DFT results

* Ge34Sb5 in P-1, #2: r2SCAN+rVV10 volume 24 Å³ per atom
* AlGeSe in R-3m: r2SCAN+rVV10 volume 24 Å³ per atom
* CuNi15Sb4 in P4/mmm, #123: r²SCAN volume 12 Å³ per atom
* Ni14Y21RbSi14Cl14 in P-3, #147: r2SCAN+rVV10 volume 23 Å³ per atom